First-principles data

With r2SCAN, we obtain for TaAg3 (space group P-6m2) (remark: doubtful) a resistivity times mean free path, ρλ (along c) of 27.70 10⁻¹⁶ Ω m². Calculations on Ru5Ni (space group P-6m2) (keeping the Ru5Pt lattice) with r2SCAN yield a resistivity times mean free path, ρλ (along c) of 7.892 10⁻¹⁶ Ω m². Calculations on ZnAu (space group R-3m) (superlattice period 1 + 1) with r2SCAN yield a resistivity times mean free path, ρλ (along c) of 8.222 10⁻¹⁶ Ω m². With PBEsol, we obtain for SrGa2B2N (space group I4/mmm) a resistivity times mean free path, ρλ (along c) of 11.95 10⁻¹⁶ Ω m². Calculations on Au2AgSn2 (space group P3m1) with r2SCAN yield a resistivity times mean free path, ρλ (along c) of 15.93 10⁻¹⁶ Ω m². With r2SCAN, we obtain for BaAlGaSn2 (space group I-4m2) a resistivity times mean free path, ρλ (along c) of 20.32 10⁻¹⁶ Ω m². Calculations on BaIr (space group R-3m) with BEEF-vdW yield a resistivity times mean free path, ρλ (along c) of 97.29 10⁻¹⁶ Ω m². With r2SCAN, we obtain for Sc2PN (space group R-3m) a resistivity times mean free path, ρλ (along c) of 46.56 10⁻¹⁶ Ω m². With PBEsol, we obtain for CoAl (space group P4/mmm) a resistivity times mean free path, ρλ (along c) of 16.93 10⁻¹⁶ Ω m². With r2SCAN, we obtain for Ba4ZnIn (space group P4/mmm) (keeping the Sr4ZnIn lattice) a resistivity times mean free path, ρλ (along c) of 88.31 10⁻¹⁶ Ω m². With r2SCAN, we obtain for LaZn3Ga (space group I4mm) a resistivity times mean free path, ρλ (along c) of 13.14 10⁻¹⁶ Ω m². Calculations on HfCuGe (space group P-6m2) with PBEsol (remark: doubtful: it relaxed to a cell whose proportions differ from the given one's by over 8%) yield a resistivity times mean free path, ρλ (along c) of 11.58 10⁻¹⁶ Ω m². Calculations on Sr2Pt2InSi (space group P4mm) with PBEsol yield a resistivity times mean free path, ρλ (along c) of 25.80 10⁻¹⁶ Ω m². With r2SCAN, we obtain for LaRu2GeSi (space group I4mm) a resistivity times mean free path, ρλ (along c) of 10.32 10⁻¹⁶ Ω m². With PBEsol, we obtain for Nb2C (space group P42/mnm) a resistivity times mean free path, ρλ (along c) of 10.19 10⁻¹⁶ Ω m². With r2SCAN, we obtain for TaNi3Al2 (space group P4/mmm) a resistivity times mean free path, ρλ (along c) of 11.84 10⁻¹⁶ Ω m². Calculations on Hf4AgCu (space group P4/mmm) with r2SCAN yield a resistivity times mean free path, ρλ (along c) of 35.67 10⁻¹⁶ Ω m². With PBEsol, we obtain for BaSrPtGa (space group R3m) (remark: doubtful: two programs disagree under PBEsol) a resistivity times mean free path, ρλ (along c) of 27.51 10⁻¹⁶ Ω m². With r2SCAN, we obtain for CuAl5 (space group P-3m1) a resistivity times mean free path, ρλ (along c) of 9.009 10⁻¹⁶ Ω m². Calculations on CaIn2Sn2 (space group P-3m1) with PBEsol yield a resistivity times mean free path, ρλ (along c) of 46.19 10⁻¹⁶ Ω m². With PBEsol, we obtain for AgZr2Sn (space group I4/mmm) (remark: doubtful) a resistivity times mean free path, ρλ (along c) of 23.42 10⁻¹⁶ Ω m². Calculations on Ta4Al (space group I4/m) with PBEsol yield a resistivity times mean free path, ρλ (along c) of 9.519 10⁻¹⁶ Ω m². With PBEsol, we obtain for YTaB4 (space group P6/mmm) (keeping the YVB4 lattice) a resistivity times mean free path, ρλ (along c) of 28.96 10⁻¹⁶ Ω m². Calculations on SrZnGaGe2 (space group I-4m2) (on the lattice of SrMgGaGe2) with r2SCAN yield a resistivity times mean free path, ρλ (along c) of 13.35 10⁻¹⁶ Ω m². With r2SCAN, we obtain for SrMgGa4 (space group P-6m2) a resistivity times mean free path, ρλ (along c) of 28.10 10⁻¹⁶ Ω m². Calculations on LaRu2Al2B (space group P4/mmm) with PBEsol yield a resistivity times mean free path, ρλ (along c) of 19.44 10⁻¹⁶ Ω m². With r2SCAN, we obtain for ZnNiP (space group P4/nmm) a resistivity times mean free path, ρλ (along c) of 17.16 10⁻¹⁶ Ω m². With r2SCAN, we obtain for WN (space group Pm-3m) (+1% biaxial strain in the (001) plane) a resistivity times mean free path, ρλ (along c) of 11.97 10⁻¹⁶ Ω m², an energy relative to the unstrained cell of 6.398 meV/atom and a mean in-plane stress, positive in tension of 8.725 GPa. Calculations on RhIr2Al3 (space group P4/mmm) (on the lattice of RhNi2Al3) with PBEsol yield a resistivity times mean free path, ρλ (along c) of 23.53 10⁻¹⁶ Ω m². Calculations on Mg2ZrPt3 (space group P4/mmm) (keeping the Mg2TaPt3 lattice) with PBEsol yield a resistivity times mean free path, ρλ (along c) of 11.87 10⁻¹⁶ Ω m². Calculations on TaZn (space group P4/mmm) with r²SCAN+SOC yield a resistivity times mean free path, ρλ (along c) of 22.89 10⁻¹⁶ Ω m². With r2SCAN, we obtain for MgScZr2N (space group P4/mmm) (keeping the MgScTi2N lattice) a resistivity times mean free path, ρλ (along c) of 12.10 10⁻¹⁶ Ω m².